First-principles data

1. Cu4 Mo1 in R3̄m, in the unit cell of MoPd₄: EAM (force field) wavenumber of the lowest-lying optical phonon at the Brillouin zone centre (negative if imaginary) 32.89 cm-1
2. Hf1 S3 Se7 Ti4 in P3m1: r²SCAN+D3(BJ) wavenumber of the lowest-lying optical phonon at the Brillouin zone centre (negative if imaginary) 15.36 cm-1
3. Mg1 Ni2 Sb1 in Fm3̄m: r2SCAN wavenumber of the lowest-lying optical phonon at the Brillouin zone centre (negative if imaginary) 103.6 cm-1
4. S1 Se2 Sn5 Te2 in R3m: PBEsol wavenumber of the lowest-lying optical phonon at the Brillouin zone centre (negative if imaginary) 13.61 cm-1
5. Cd2SnSiSb4 in I-42m: r2SCAN wavenumber of the lowest-lying optical phonon at the Brillouin zone centre (negative if imaginary) 36.84 cm-1
6. SrB2PtO6 in R-3, +1% biaxial strain in the (11-20) plane: PBEsol wavenumber of the lowest-lying optical phonon at the Brillouin zone centre (negative if imaginary) 113.6 cm-1, average electronic part of the relative permittivity 4.488, directionally averaged long-wavelength refractive index 2.119
7. Al2 B3 P2 Sb3 in R3m: PBEsol wavenumber of the lowest-lying optical phonon at the Brillouin zone centre (negative if imaginary) 60.15 cm-1
8. Br1 K2 O6 Y1 in Fm3̄m: r2SCAN wavenumber of the lowest-lying optical phonon at the Brillouin zone centre (negative if imaginary) 136.4 cm-1, average electronic part of the relative permittivity 3.823, directionally averaged long-wavelength refractive index 1.955, Δn (n_e − n_o) 0.000
9. Au1 Ga1 Ni2 in P4/mmm, -1.2% biaxial strain parallel to (001): HSE06 wavenumber of the lowest-lying optical phonon at the Brillouin zone centre (negative if imaginary) 90.19 cm-1
10. Cd3 Se1 Te3 Zn1 in Cm: Stillinger-Weber (force field) wavenumber of the lowest-lying optical phonon at the Brillouin zone centre (negative if imaginary) 57.57 cm-1
11. NiAs-type NbS in P63/mmc, -1.5% biaxial strain in the (10-10) plane: r2SCAN wavenumber of the lowest-lying optical phonon at the Brillouin zone centre (negative if imaginary) 148.9 cm-1
12. Sc3O4Br in P4/mmm: r2SCAN wavenumber of the lowest-lying optical phonon at the Brillouin zone centre (negative if imaginary) -59.68 cm-1, average electronic part of the relative permittivity 4.531, directionally averaged long-wavelength refractive index 2.129, Δn (n_e − n_o) -0.253
13. Al2 Cd2 O5 in R3m: r2SCAN wavenumber of the lowest-lying optical phonon at the Brillouin zone centre (negative if imaginary) 46.57 cm-1
14. Ga2Al3P4As in Imm2: HSE06 wavenumber of the lowest-lying optical phonon at the Brillouin zone centre (negative if imaginary) 80.64 cm-1
15. 2H-VSe2 in P63/mmc: BEEF-vdW wavenumber of the lowest-lying optical phonon at the Brillouin zone centre (negative if imaginary) 19.82 cm-1
16. L12 TiPt3 in Pm-3m, at 12 GPa: PBEsol wavenumber of the lowest-lying optical phonon at the Brillouin zone centre (negative if imaginary) 117.7 cm-1
17. half-Heusler HfPtGe in F4̄3m, uniaxially strained by +3.6% along [001]: optB88-vdW wavenumber of the lowest-lying optical phonon at the Brillouin zone centre (negative if imaginary) 160.6 cm-1
18. F2 O3 Te2 in P1̄, +1% biaxial strain parallel to (001): rVV10 wavenumber of the lowest-lying optical phonon at the Brillouin zone centre (negative if imaginary) 68.62 cm-1
19. V2W3CN4 in P3m1: PET-OMat-S (machine-learned potential) wavenumber of the lowest-lying optical phonon at the Brillouin zone centre (negative if imaginary) 76.21 cm-1
20. Ba3Au2Zn2As4 in P-3m1: r2SCAN wavenumber of the lowest-lying optical phonon at the Brillouin zone centre (negative if imaginary) 34.53 cm-1
21. FrKI2 in R-3m, -3% biaxial strain in the (0001) plane: PBEsol wavenumber of the lowest-lying optical phonon at the Brillouin zone centre (negative if imaginary) 46.31 cm-1, average electronic part of the relative permittivity 3.051, directionally averaged long-wavelength refractive index 1.747, Δn (n_e − n_o) 0.029
22. ZnGeN2 in R-3m: PBEsol wavenumber of the lowest-lying optical phonon at the Brillouin zone centre (negative if imaginary) 91.39 cm-1
23. Al1 Cs2 F6 Na1 in Fm3̄m: PBEsol wavenumber of the lowest-lying optical phonon at the Brillouin zone centre (negative if imaginary) 81.94 cm-1, average electronic part of the relative permittivity 2.329, directionally averaged long-wavelength refractive index 1.526, Δn (n_e − n_o) 0.000
24. N1 Ta1 Ti3 in Pm3̄m: vdW-DF-cx wavenumber of the lowest-lying optical phonon at the Brillouin zone centre (negative if imaginary) 184.8 cm-1